HSE06 gives a neutral missing Au atom (VAu) (next to 8 Al and 3 Au) in CoAu3Al6 (space group #156) (40 atoms per supercell, pure elements as reference) (remark: doubtful: it includes the strain energy of another functional's geometry) a formation energy of 1.30 eV.

r²SCAN gives a neutral missing N atom (VN) (site 1 of 3) in Ta4Nb4CN3 (space group #156) (periodic cell with 48 atoms) a D(E) averaged from about 0.4 eV below to about 0.4 eV above EF of 0.460 states/eV per atom.

rSCAN predicts that Au substituting for Te in β-TeO3 (25% Au) has a total magnetic moment per cell of 1 Bohr magnetons and a largest local magnetic moment (spin contribution) of 0.115 Bohr magnetons.

r²SCAN gives AuCu3 (space group #47) a ΔHf of -0.02 eV atom⁻¹. In experiments on AuCu3 (phase not stated), the formation enthalpy is -6.84 kcal/mol, or -0.0742 eV/atom (298.15 K).

PBEsol+DMFT gives a Sn-for-Ge substitution (SnGe) in FeGaGe (space group #70) (doped with 25% tin) a maximum long-time d-shell magnetic moment in the paramagnetic phase of 1.024 Bohr magnetons and a largest unscreened (instantaneous) d-shell local moment of 1.934 Bohr magnetons.

LDA gives B82-Zr2Al (space group #194) an average volume per atom of 19.4 Å^3/atom.

HSE06 predicts that the (001) VTaO4 surface (space group #14) (thickness t = 5.0 Å) has a calculated bandgap of 2.59 eV.

mBEEF predicts that a Mn-for-Ir substitution (MnIr) in IrAlF6 (space group #148) (1-in-4 replacement) (remark: doubtful: it includes the strain energy of another functional's geometry) has a substitution energy of -5.65 eV.

MACE-MPA-0 (machine-learned potential) gives a neutral B-on-P antisite (BP) (site 4 of 4) in B3P2Sb (space group #156) (48 atoms per supercell, pure elements as reference) a formation energy of 2.24 eV.

vdW-DF-cx gives Bi2Sb2S3Te3 (space group P2/m) (remark: doubtful: the gap is so narrow that the bands may be crossed or inverted) a calculated bandgap of 0.08 eV.

r2SCAN+D3(BJ)-ATM predicts that the (100) Sr4BiTe2Br surface (space group #139) (thickness t = 16.4 Å) has a calculated bandgap of 1.33 eV.

PBEsol gives the (100) Sr2NbO4 surface (space group #139) (thickness t = 4.0 Å) a D(E) averaged from about 0.2 eV below to about 0.2 eV above EF of 0.403 states/eV per atom.

r²SCAN predicts that a film, in (10-10) orientation, of MoVC2 (≈10 Å thick, C → B substitution at the outermost C sites) has a workfunction of 4.80 eV.

r²SCAN predicts that a neutral Sc-on-Ga antisite (ScGa) in ScGaAlN3 (space group #186) (periodic cell with 36 atoms) has an average nearest-neighbor outward relaxation at the defect site of 0.113 Å and a largest displacement of a host atom of 0.143 Å.

HSE12 gives a two-dimensional (2D) nanosheet of HfS2Br2 (space group #12) (2L) a calculated bandgap of 3.00 eV.

optB86b-vdW gives the (110) La2AuCu surface (space group #31) (thickness t = 7.9 Å) a D(E) averaged from about 0.2 eV below to about 0.2 eV above EF of 1.005 states/eV per atom.

r2SCAN-L gives a neutral missing Ir atom (VIr) (site 3 of 3) in Sr2Ir4InSb3 (space group #115) (periodic cell with 40 atoms) a D(E) averaged from about 0.4 eV below to about 0.4 eV above EF of 0.573 states/eV per atom.

HSE06 gives the (100) MgAc2O4 surface (space group #139) (thickness t = 7.9 Å) a surface energy γ of 0.98 J/m².

HISS+SOC gives the (100) D022 WNi3 surface (thickness t = 8.9 Å) (remark: doubtful: it includes the strain energy of another functional's geometry) a surface energy γ of 3.02 J/m².

MACE-MPA-0 (machine-learned potential) predicts that Ru3CoNiAl5 (space group #99) has a lowest zone-centre optic mode frequency (negative when imaginary) of 77.32 cm⁻¹.

r2SCAN+SOC gives a W-for-Mo substitution (WMo) in MoAl12 (space group #204) (1-in-4 replacement) a substitution energy of 0.60 eV.

HSE06 gives Mg substituting for Ti in TiV3 (space group Fm-3m) (1 in 8) a D(E) averaged from about 0.4 eV below to about 0.4 eV above EF of 1.186 states/eV per atom.

HSE06 gives Ag2HgSiSe2Te2 (space group #39) a calculated bandgap of 1.14 eV.

r2SCAN+SOC gives a Te-for-Se substitution (TeSe) (next to 3 Cu and 1 Ti) in TiCu6GeSe8 (space group #119) (1-in-16 replacement) (remark: doubtful: it includes the strain energy of another functional's geometry) a substitution energy of 0.65 eV.